Calculated properties

Crystal, Space group, Case, Theory, Result
orthorhombic InS, Pnnm, -, "an independent-particle absorption spectrum (r²SCAN, shifted to HSE06's gap)", computed absorption onset relative to the band gap 0.64 eV; Δn at 589 nm 0.558; index of refraction at 589 nm 3.26
rhombohedral O6RbTe2, "R-3m, no. 166", "gap: HSE06, wavelength: 589, thickness: 500", "an independent-particle absorption spectrum (r²SCAN, shifted to HSE06's gap)", computed absorption onset relative to the band gap 0.02 eV; index of refraction at 589 nm 2.64; Δn at 589 nm 0.304
Ga5As5H5IBr4, Pmn21, -, "an independent-particle absorption spectrum (r²SCAN+rVV10, shifted to HSE06's gap)", computed absorption onset relative to the band gap 0.03 eV; Δn at 589 nm 0.314; index of refraction at 589 nm 2.45
monoclinic AlI2InTe2, "Pc, no. 7", -, "an independent-particle absorption spectrum (r²SCAN+rVV10, shifted to HSE06's gap)", computed absorption onset relative to the band gap 0.21 eV; Δn at 589 nm 0.071; index of refraction at 589 nm 2.69